First-principles data

silicon dioxide (SiO2) in Pna2_1, (010) facet, slab thickness = 14.2 Å by SCAN (remark: doubtful: it includes the strain energy of another functional's geometry) => E_surf 2.1 J/m^2; vs lab value: SiO2 (phase not stated): mean surface energy = 0.287 J/m²
GeSiO4 in Cmmm, (010) surface, 12.3 Å film by optB88-vdW (remark: doubtful: it includes the strain energy of another functional's geometry) => E_surf 1.3 J/m^2
CuGa2SiN4 in P-6m2, (11-20) surface, 6.4 Å film by PBEsol => E_surf 1.8 J/m^2
Ba3In2O6 in I4/mmm, (101) surface, 12.4 Å film by MACE-MPA-0+D3(BJ) (machine-learned potential) => E_surf 0.9 J/m^2
L12-ordered Pd3Co, (111) facet, slab thickness = 4.5 Å by r²SCAN+rVV10 (remark: doubtful: it includes the strain energy of another functional's geometry) => E_surf 1.7 J/m^2
niobium disulphide (NbS2) in P4_2/mnm, (001) facet, slab thickness = 8.2 Å by SevenNet-l3i5 (machine-learned potential) => E_surf 0.7 J/m^2
HgP4 in P2_1/c, (010) facet, slab thickness = 7.8 Å by LDA (remark: doubtful: it includes the strain energy of another functional's geometry) => E_surf 0.8 J/m^2
NbTaC2 in P4/mmm, (110) facet, slab thickness = 4.5 Å by PBEsol => E_surf 1.9 J/m^2
Al5P3As2 in Imm2, (100) facet, slab thickness = 4.0 Å by PBE => E_surf 0.6 J/m^2
B2 potassium chloride, (110) facet, slab thickness = 16.3 Å by PBE+D4 (remark: doubtful: it includes the strain energy of another functional's geometry) => E_surf 0.3 J/m^2; vs lab value: KCl (Fm-3m): surface energy = 0.11 J/m² (298 K)
L12 Ni3Mn in Pm-3m, (111) facet, slab thickness = 8.1 Å by LDA (remark: doubtful: it includes the strain energy of another functional's geometry) => E_surf 2.7 J/m^2
InRbS2 in I-42d, (110) facet, slab thickness = 10.4 Å by vdW-DF-C09 (remark: doubtful: it includes the strain energy of another functional's geometry) => E_surf 0.5 J/m^2
RuAs in Pnma, (001) surface, 6.3 Å film by LDA (remark: doubtful: it includes the strain energy of another functional's geometry) => E_surf 1.9 J/m^2
ZnMgSe2 in R3m, (11-20) facet, slab thickness = 8.1 Å by PBEsol (remark: doubtful: it includes the strain energy of another functional's geometry) => E_surf 0.4 J/m^2
PdPtSi2 in P2_1/m, (001) facet, slab thickness = 12.1 Å by MACE-MPA-0 (machine-learned potential) => E_surf 1.4 J/m^2
GaAlN2 in P3m1, (11-20) facet, slab thickness = 7.9 Å by PBE => E_surf 1.9 J/m^2